| Crystal | Space group | Case | Functional | Remark | Result |
|---|---|---|---|---|---|
| Ir0.143Pt0.857S2 | #164 | random-alloy phase | r2SCAN+rVV10 | - | mean nearest-neighbor Pt–S bond distance 2.39 angstrom; mean nearest-neighbor Ir–S bond distance 2.37 angstrom |
| Ta5Si1.5Ge1.5 | #140 | random-alloy phase | r2SCAN | - | mean nearest-neighbor Ta–Si bond distance 2.67 angstrom; mean nearest-neighbor Ta–Ge bond distance 2.70 angstrom; mean nearest-neighbour Si–Si distance 2.42 angstrom; mean nearest-neighbor Si–Ge bond distance 2.47 angstrom; mean nearest-neighbour Ge–Ge distance 2.52 angstrom |
| ScInSi2O7 | #12 | random-alloy phase | r2SCAN | - | mean nearest-neighbor Sc–O bond distance 2.13 angstrom; mean nearest-neighbor In–O bond distance 2.17 angstrom |
| Cu0.254Ir0.746 | #225 | random-alloy phase | r2SCAN | - | mean nearest-neighbour Ir–Ir distance 2.69 angstrom; mean nearest-neighbor Ir–Cu bond distance 2.69 angstrom; mean nearest-neighbour Cu–Cu distance 2.65 angstrom |
| GaAs0.107P0.893 | #186 | random-alloy phase | r2SCAN | - | mean nearest-neighbor Ga–P bond distance 2.36 angstrom; mean nearest-neighbor Ga–As bond distance 2.43 angstrom |
| Po0.143Pt0.857S2 | #164 | random-alloy phase | r2SCAN+rVV10 | - | mean nearest-neighbor Pt–S bond distance 2.40 angstrom; mean nearest-neighbor Po–S bond distance 2.69 angstrom |
| MnRh0.5Pt0.5 | #221 | random-alloy phase | r2SCAN | - | mean nearest-neighbor Mn–Pt bond distance 2.67 angstrom; mean nearest-neighbor Mn–Rh bond distance 2.65 angstrom |
| SrZnSb0.267As0.733F | #129 | random-alloy phase | r2SCAN | - | mean nearest-neighbor Zn–As bond distance 2.57 angstrom; mean nearest-neighbor Zn–Sb bond distance 2.71 angstrom |
| Sr1.8Ca0.2CuO3 | Immm | random alloy | r2SCAN | - | mean nearest-neighbor Sr–O bond distance 2.59 angstrom; mean nearest-neighbor Ca–O bond distance 2.52 angstrom |
| YNiBi0.514Sb0.486 | #216 | random-alloy phase | r2SCAN | - | mean nearest-neighbor Ni–Sb bond distance 2.74 angstrom; mean nearest-neighbor Ni–Bi bond distance 2.80 angstrom |
| Al2.5Ru1.5C3 | R-3m | random alloy | r2SCAN | - | mean nearest-neighbor Al–C bond distance 2.07 angstrom; mean nearest-neighbor Ru–C bond distance 2.12 angstrom |
| Y0.875Sc0.125AlO3 | #62 | random-alloy phase | r2SCAN | - | mean nearest-neighbor Sc–O bond distance 2.33 angstrom; mean nearest-neighbor Y–O bond distance 2.40 angstrom |
| HgTe0.5S0.5 | #154 | random-alloy phase | r2SCAN+rVV10 | - | mean nearest-neighbor Hg–S bond distance 2.42 angstrom; mean nearest-neighbor Hg–Te bond distance 2.68 angstrom |
| Pb0.636Sn0.364S | Fm-3m | random alloy | r2SCAN+rVV10 | - | mean nearest-neighbor Pb–S bond distance 2.97 angstrom; mean nearest-neighbor Sn–S bond distance 2.94 angstrom |
| Pb0.061Cd0.939Te | #216 | random-alloy phase | r2SCAN+rVV10 | - | mean nearest-neighbor Cd–Te bond distance 2.83 angstrom; mean nearest-neighbor Pb–Te bond distance 3.09 angstrom |
| Fe0.75Ru0.25Al6 | #63 | random-alloy phase | r2SCAN | - | mean nearest-neighbor Ru–Al bond distance 2.57 angstrom; mean nearest-neighbor Fe–Al bond distance 2.52 angstrom |
| Sr3V1.75Ti0.25O7 | #139 | random-alloy phase | r2SCAN+U | - | mean nearest-neighbor V–O bond distance 1.94 angstrom; mean nearest-neighbor Ti–O bond distance 1.96 angstrom |
| SrZr0.75Sn0.25O3 | Pnma | random alloy | r2SCAN | - | mean nearest-neighbor Zr–O bond distance 2.10 angstrom; mean nearest-neighbor Sn–O bond distance 2.07 angstrom |
| PtTeS | #164 | random-alloy phase | r2SCAN+rVV10 | - | mean nearest-neighbor Pt–Te bond distance 2.66 angstrom; mean nearest-neighbor Pt–S bond distance 2.43 angstrom |
| Fe0.125Ga0.875P | #216 | random-alloy phase | r2SCAN | HSE06's gap comes out narrower than the semilocal one, so one of them is wrong | mean nearest-neighbor Ga–P bond distance 2.36 angstrom; mean nearest-neighbor Fe–P bond distance 2.33 angstrom |
| LaRh0.25Ti0.75O3 | #62 | random-alloy phase | r2SCAN+U | - | mean nearest-neighbor Ti–O bond distance 2.02 angstrom; mean nearest-neighbor Rh–O bond distance 2.21 angstrom |
| Co0.733Ru0.267Ga | Pm-3m | random alloy | r2SCAN | - | mean nearest-neighbor Co–Ga bond distance 2.50 angstrom; mean nearest-neighbor Ru–Ga bond distance 2.54 angstrom |
| Ag0.492Pt0.508 | Fm-3m | random alloy | r2SCAN | - | mean nearest-neighbour Ag–Ag distance 2.84 angstrom; mean nearest-neighbor Ag–Pt bond distance 2.85 angstrom; mean nearest-neighbour Pt–Pt distance 2.81 angstrom |
| Fe0.75V0.25 | #229 | random-alloy phase | r2SCAN | - | mean nearest-neighbour V–V distance 2.56 angstrom; mean nearest-neighbor V–Fe bond distance 2.50 angstrom; mean nearest-neighbour Fe–Fe distance 2.49 angstrom |